First-principles data

Q: What does HISS give for the (101) surface of Ti2Te (I4/mmm) (13.0 Å film)?
A: The theoretical band gap is 0.00 eV.

Q: What does vdW-DF2 give for the (10-10) AuIn3Ni2Y3 surface (P-62m) (d_slab = 19.5 Å) (remark: doubtful: it includes the strain energy of another functional's geometry)?
A: The surface energy is 0.94 J/m2.

Task: estimate the DFT-HSE06 result for the (1 1 0) ordered Hf0.2Ti0.8N surface (I4/mmm) (d_slab = 8.6 Å).
Answer: density of states within about 0.2 eV of the Fermi level 0.328 states/eV per atom

Task: estimate the DFT-r2SCAN result for an indium-on-copper substitution in delafossite CuLaO2 (R-3m) (sublattice concentration 1/8).
Answer: lattice constant a 3.853 Å, lattice constant c 17.02 Å, mean distance from the doped site to its 2 nearest neighbours 2.155 Å and change in volume per atom 0.754 %